At the r²SCAN+D3(BJ) level, NbVO5 [#11] (remark: doubtful) shows an electron effective mass m* of 1.21 m_e.